Calculated properties

crystal	space group	functional	result	expt.
Ta2CSe2	P-3m1	DFT (r2SCAN)	density ρ 9.86 g/cm3; energy relative to the most stable decomposition products -65 meV per atom; E_coh 6.62 eV atom⁻¹; density of states at the Fermi level 0.17 per eV per atom	-
LaSBr	P4/nmm, no. 129	DFT (PBE)	density ρ 4.78 g/cm3; energy relative to the most stable decomposition products 59 meV per atom; E_coh 4.99 eV atom⁻¹	LaSBr (CeSI type, orthorhombic, Pbca): density 4.72 g/cm³ (X-ray density)
Ag2WS4	I-42m, no. 121	DFT (r2SCAN)	density ρ 4.91 g/cm3; energy relative to the most stable decomposition products 63 meV per atom; E_coh 4.03 eV atom⁻¹	-
TaCoP	Pnma, no. 62	DFT (r2SCAN)	density ρ 11.97 g/cm3; energy relative to the most stable decomposition products -69 meV per atom; E_coh 6.16 eV atom⁻¹; density of states at the Fermi level 0.43 per eV per atom	-
SrZn2N2	P-3m1	DFT (r2SCAN)	density ρ 6.10 g/cm3; energy relative to the most stable decomposition products -6 meV per atom; E_coh 3.29 eV atom⁻¹	-
Rb2AgAuBr6	C2/m, no. 12	r2SCAN+rVV10	density ρ 4.97 g/cm3; energy relative to the most stable decomposition products -10 meV per atom; E_coh 2.77 eV atom⁻¹	-
NbSiSb	P4/nmm, no. 129	rev-vdW-DF2	density ρ 7.33 g/cm3; energy relative to the most stable decomposition products -20 meV per atom; density of states at the Fermi level 0.18 per eV per atom	-
LaBC	C2/m, no. 12	r2SCAN+rVV10	density ρ 5.29 g/cm3; energy relative to the most stable decomposition products 44 meV per atom; E_coh 6.54 eV atom⁻¹; density of states at the Fermi level 0.26 per eV per atom	-
Li3PbF6	R3, no. 146	rev-vdW-DF2	density ρ 5.01 g/cm3; density of states at the Fermi level 0.417 per eV per atom	-
Mg2Pd5CdPb2	R3m	DFT (r2SCAN)	density ρ 10.45 g/cm3; energy relative to the most stable decomposition products 41 meV per atom; E_coh 3.52 eV atom⁻¹; density of states at the Fermi level 0.36 per eV per atom	-
LuSi2	P6/mmm, no. 191	r2SCAN+rVV10	density ρ 7.21 g/cm3; energy relative to the most stable decomposition products 136 meV per atom; E_coh 5.20 eV atom⁻¹; density of states at the Fermi level 0.59 per eV per atom	LuSi2 (phase not stated): density 7.8 g/cm³ (X-ray)
Li2CrF4	C2/m, no. 12	r2SCAN+U	density ρ 3.02 g/cm3; energy relative to the most stable decomposition products 141 meV per atom	-
Na2TiWO6	R3, no. 146	DFT (PBE)	density ρ 5.33 g/cm3; energy relative to the most stable decomposition products 33 meV per atom; E_coh 5.86 eV atom⁻¹	-
NaLi3Zr2N4	P-3m1, no. 164	DFT (r2SCAN)	density ρ 4.13 g/cm3; energy relative to the most stable decomposition products 75 meV per atom; E_coh 4.79 eV atom⁻¹	-
LiCuMoO4	I-4, no. 82	r2SCAN+D4	density ρ 4.18 g/cm3; energy relative to the most stable decomposition products 71 meV per atom	-
ZrPtSi	Pnma, no. 62	DFT (r2SCAN)	density ρ 10.64 g/cm3; energy relative to the most stable decomposition products -119 meV per atom; E_coh 6.57 eV atom⁻¹; density of states at the Fermi level 0.09 per eV per atom	-